Simulation summary

Crystal & Symmetry & Method & Result \\
\hline
NaLi3Pb2O6 & C2/m & r2SCAN with spin–orbit coupling & magnitude of the valence-band spin splitting 0.00 meV; valence-band spin-splitting strength α$_{v}$ 0.00 eV Å; conduction band spin-splitting energy 0.00 meV; conduction-band spin-splitting coefficient α 0.00 eV Å \\
SrBi6V4O20 & P-1 & r2SCAN with spin–orbit coupling & magnitude of the valence-band spin splitting 0.00 meV; valence-band spin-splitting strength α$_{v}$ 0.00 eV Å; conduction band spin-splitting energy 0.00 meV; conduction-band spin-splitting coefficient α 0.00 eV Å \\
Ba2 Hf1 O6 Pt1 & #225 & r2SCAN with spin–orbit coupling & magnitude of the valence-band spin splitting 0.00 meV; valence-band spin-splitting strength α$_{v}$ 0.00 eV Å; conduction band spin-splitting energy 0.00 meV; conduction-band spin-splitting coefficient α 0.00 eV Å \\
C$_{11}$H$_{13}$ClN$_{2}$O$_{5}$S & #2 & r2SCAN with spin–orbit coupling & magnitude of the valence-band spin splitting 0.00 meV; valence-band spin-splitting strength α$_{v}$ 0.00 eV Å; conduction band spin-splitting energy 0.00 meV; conduction-band spin-splitting coefficient α 0.00 eV Å \\
Cl1 H1 O1 Ra1 & #62 & r2SCAN with spin–orbit coupling & magnitude of the valence-band spin splitting 0.00 meV; valence-band spin-splitting strength α$_{v}$ 0.00 eV Å; conduction band spin-splitting energy 0.00 meV; conduction-band spin-splitting coefficient α 0.00 eV Å \\
Au1 K2 O4 P1 & #11 & r2SCAN with spin–orbit coupling & magnitude of the valence-band spin splitting 0.00 meV; valence-band spin-splitting strength α$_{v}$ 0.00 eV Å; conduction band spin-splitting energy 0.00 meV; conduction-band spin-splitting coefficient α 0.00 eV Å \\
Cs6CdCl8 & Fm-3m & r2SCAN with spin–orbit coupling & magnitude of the valence-band spin splitting 0.00 meV; valence-band spin-splitting strength α$_{v}$ 0.00 eV Å; conduction band spin-splitting energy 0.00 meV; conduction-band spin-splitting coefficient α 0.00 eV Å \\
Cl1 Sb1 Se2 Sr4 & #139 & r2SCAN with spin–orbit coupling & magnitude of the valence-band spin splitting 0.00 meV; valence-band spin-splitting strength α$_{v}$ 0.00 eV Å; conduction band spin-splitting energy 0.00 meV; conduction-band spin-splitting coefficient α 0.00 eV Å \\
C$_{14}$H$_{11}$F$_{2}$N$_{3}$S & #2 & r2SCAN with spin–orbit coupling & magnitude of the valence-band spin splitting 0.00 meV; valence-band spin-splitting strength α$_{v}$ 0.00 eV Å; conduction band spin-splitting energy 0.00 meV; conduction-band spin-splitting coefficient α 0.00 eV Å \\
Au2 Ca1 O16 S4 & #12 & r2SCAN with spin–orbit coupling & magnitude of the valence-band spin splitting 0.00 meV; valence-band spin-splitting strength α$_{v}$ 0.00 eV Å; conduction band spin-splitting energy 0.00 meV; conduction-band spin-splitting coefficient α 0.00 eV Å \\
Al(OH)$_{2}$Cl·2H$_{2}$O & #15 & r2SCAN with spin–orbit coupling & magnitude of the valence-band spin splitting 0.00 meV; valence-band spin-splitting strength α$_{v}$ 0.00 eV Å; conduction band spin-splitting energy 0.00 meV; conduction-band spin-splitting coefficient α 0.00 eV Å \\
Ba1 Na4 Sb2 & #166 & r2SCAN with spin–orbit coupling & magnitude of the valence-band spin splitting 0.00 meV; valence-band spin-splitting strength α$_{v}$ 0.00 eV Å; conduction band spin-splitting energy 0.00 meV; conduction-band spin-splitting coefficient α 0.00 eV Å \\
TlBeBr3 & C2/m & r2SCAN with spin–orbit coupling & magnitude of the valence-band spin splitting 0.00 meV; valence-band spin-splitting strength α$_{v}$ 0.00 eV Å; conduction band spin-splitting energy 0.00 meV; conduction-band spin-splitting coefficient α 0.00 eV Å \\
C$_{10}$H$_{2}$N$_{4}$O$_{8}$Pb$_{3}$ & #15 & r2SCAN with spin–orbit coupling & magnitude of the valence-band spin splitting 0.00 meV; valence-band spin-splitting strength α$_{v}$ 0.00 eV Å; conduction band spin-splitting energy 0.00 meV; conduction-band spin-splitting coefficient α 0.00 eV Å \\
Ge1 Mg1 N4 Sr3 & #52 & r2SCAN with spin–orbit coupling & magnitude of the valence-band spin splitting 0.00 meV; valence-band spin-splitting strength α$_{v}$ 0.00 eV Å; conduction band spin-splitting energy 0.00 meV; conduction-band spin-splitting coefficient α 0.00 eV Å \\
Br1 Cl3 Nb1 & #12 & r2SCAN with spin–orbit coupling & magnitude of the valence-band spin splitting 0.00 meV; valence-band spin-splitting strength α$_{v}$ 0.00 eV Å; conduction band spin-splitting energy 0.00 meV; conduction-band spin-splitting coefficient α 0.00 eV Å \\
double perovskite Ba$_{2}$ScNbO$_{6}$ & - & r2SCAN with spin–orbit coupling & magnitude of the valence-band spin splitting 0.00 meV; valence-band spin-splitting strength α$_{v}$ 0.00 eV Å; CB split-off energy 0.066 eV; conduction band spin-splitting energy 0.00 meV; conduction-band spin-splitting coefficient α 0.00 eV Å \\
Ca3 F3 Se1 & #148 & r2SCAN with spin–orbit coupling & magnitude of the valence-band spin splitting 0.00 meV; valence-band spin-splitting strength α$_{v}$ 0.00 eV Å; conduction band spin-splitting energy 0.00 meV; conduction-band spin-splitting coefficient α 0.00 eV Å \\
Ca2GeS3 & Immm & r2SCAN with spin–orbit coupling & magnitude of the valence-band spin splitting 0.00 meV; valence-band spin-splitting strength α$_{v}$ 0.00 eV Å; conduction band spin-splitting energy 0.00 meV; conduction-band spin-splitting coefficient α 0.00 eV Å \\
Au1 Cu2 Rb1 S2 & #12 & r2SCAN with spin–orbit coupling & magnitude of the valence-band spin splitting 0.00 meV; valence-band spin-splitting strength α$_{v}$ 0.00 eV Å; conduction band spin-splitting energy 0.00 meV; conduction-band spin-splitting coefficient α 0.00 eV Å \\
O4 S3 Sc4 & #38 & r2SCAN with spin–orbit coupling & magnitude of the valence-band spin splitting 0.00 meV; conduction band spin-splitting energy 0.00 meV \\
Cl1 Cs2 Hf1 I5 & #107 & r2SCAN with spin–orbit coupling & magnitude of the valence-band spin splitting 0.00 meV; valence-band spin-splitting strength α$_{v}$ 0.09 eV Å; conduction band spin-splitting energy 0.00 meV \\
C5H6N6S4 & P-1 & r2SCAN with spin–orbit coupling & magnitude of the valence-band spin splitting 0.00 meV; valence-band spin-splitting strength α$_{v}$ 0.00 eV Å; conduction band spin-splitting energy 0.00 meV; conduction-band spin-splitting coefficient α 0.00 eV Å \\
TiP2O7 & P21 & r2SCAN with spin–orbit coupling & magnitude of the valence-band spin splitting 4 meV; conduction band spin-splitting energy 4 meV; conduction-band spin-splitting coefficient α 0.05 eV Å \\